surface reaction NH₃(ads) + Cl(ads) → NH₂(ads) + HCl(ads) on the Si-terminated (011) surface of MnP-type RhSi (lattice parameters b < a < c) by RPBE//rev-vdW-DF2 (remark: a lower minimum lies just before the saddle) -> E_act vs. separately adsorbed reactants 1.27 eV
CH₃NCH on Al/Co-terminated CoAl(110) by RPBE//rev-vdW-DF2 (remark: the same calculation in rev-vdW-DF2 missed its lab check) -> energy of formation from CH₄(g), NH₃(g) and H₂(g) 2.43 eV
amorphous InGaZnO4, Zn atom (bonded to 4 O; 2.82 Å from the defect) at an O vacancy (charge 0; the missing O was bonded to 1 In, 1 Ga and 1 Zn; nearest metals In at 1.4 Å, Ga at 1.6 Å, Zn at 2.3 Å, Zn at 2.8 Å and Zn at 3.0 Å) by r²SCAN (remark: such values missed their lab check; a learned potential made the glass) -> ⁶⁷Zn quadrupole coupling C_Q (eQV_zz/h) -14.1 MHz, electric field gradient asymmetry parameter 0.79
amorphous In₂O₃, O atom (bonded to 4 In at 2.12 to 2.47 Å), quenched structure 3, no defects by r²SCAN with semicore states (remark: such values missed their lab check; a learned potential made the glass) -> ¹⁷O quadrupole coupling constant (C_Q) -2.37 MHz
(0001) face of beta-Si₃N₄ carrying 6.0 NH₂ and 6.0 NH groups per square nanometer, etch step (*N)2(*NH)SiF + H2S(g) → (*N)2SiF(SH)···*NH2 (H2S adding across the Si-N back bond (to *NH)), simulation box with 1.50 nm² in-plane area by HSE06-D3(BJ)//r²SCAN+rVV10 (remark: not checked against measurements) -> energy of adsorption before reaction (negative = favourable) -0.33 eV, E(product) − E(separated reactants) 0.95 eV
the gas-phase reaction MoCl6 → MoCl5 + Cl by PBE0-D3(BJ) -> reactant Mo-Cl distance to the leaving group 2.279 Å, overall Wiberg-Mayer bond order between the leaving ligand and the rest of the complex 0.94, compliance-based force constant of the bond that breaks 202 N/m, Bader fragment charge of the leaving ligand before dissociation -0.39 e, electronic dissociation energy with fragments kept at their geometries in the reactant 231 kJ mol⁻¹
α-quartz silicon dioxide (P3₂21, trigonal), (Naᵢ–S_O) defect complex, charge -1, atom: Na with 7 O at 2.29 to 2.96 Å, 1 S at 2.54 Å and 2 Si at 2.94 to 2.96 Å, part of the defect by PBEsol ΔSCF on r²SCAN geometries (remark: such values missed their lab check, which had only other elements) -> Na 1s XPS chemical shift vs. interstitial Na (q = +1) -2.18 eV
(112̄4)[11̄00] symmetric tilt GB in hcp Ru by LAK + Landauer transport (remark: the same calculation in r2SCAN missed its lab check) -> specific resistance 0.747 fΩ m², average electron reflection coefficient 56.9 %, area-normalised Landauer conductance, G/A 0.7618 ×10¹⁵ S/m²
Sr-doped tetragonal (P42/nmc) ZrO₂ with Sr on 3.12% of cation sites and compensating vacancies on 1.56% of O sites, ε_xx = ε_yy = -1% referred to the polar phase's (001) plane, this phase's own lowest-energy orientation, one SQS realization, Zr₃₁SrO₆₃ by r²SCAN (remark: the same calculation in r2SCAN+rVV10 missed its lab check) -> ΔE vs. polar Pca21 film 24.1 meV per formula unit
reaction Al(CH3CH(CH2)CH3)2* → Al(CH3CH(CH2)CH3)* + CH3CH(CH2)CH3* on Al-terminated RuAl(100) by rev-vdW-DF2 (remark: this method missed its lab check) -> forward activation barrier from the adsorbed reactant 0.60 eV
reaction of adsorbed Ti(C₂H₅)(CH₃)Cl₂ with adsorbed H to give adsorbed Ti(CH₃)Cl₂ and adsorbed C₂H₆ on Al-terminated γ-TiAl(110) by harmonic transition-state theory on rev-vdW-DF2 (remark: this method missed its lab check on barriers; a much lower path may exist) -> lg(k_f/s⁻¹) at 200 °C, site-normalised, unit coverages -1.1, lg(k_f/s⁻¹) at 300 °C, site-normalised, unit coverages 1.4, lg(k_f/s⁻¹) at 400 °C, site-normalised, unit coverages 3.3, base-10 logarithm of the per-site reverse rate constant in s⁻¹ at 300 °C and unit coverages 0.9
a-Al₃O₃N, reaction Al-N + H2O → Al-OH + H-N of one molecule with one Al-N bond, at one 1.88 Å bond picked for a low product, with the attacked Al bonded to 4 O and 1 N, and the leaving N to 4 Al at angles of 89°, 109° and 110° to the bond by PBE0-D3(BJ) on r²SCAN+rVV10 geometries (remark: a learned potential made the glass; the molecule splits at another bond first; the attacked bond doesn't fully break) -> calculated supercell band gap at Γ in the product state 5.58 eV